[DFT (PBEsol)] Al3Ni2Rh (P4/mmm), (101) slab, 13.8 Å film: work function = 4.38 eV
[HSE06 hybrid DFT] NiIrY2 (P21/m), (010) slab, 8.1 Å film: work function = 3.29 eV
[DFT (PBEsol)] NbMoRuC (P-6m2), (11-20) surface, 7.5 Å film: work function = 4.04 eV
[r²SCAN+D3(BJ)] H2V2O5 (C2/m), (100) slab, 17.9 Å film: work function = 5.42 eV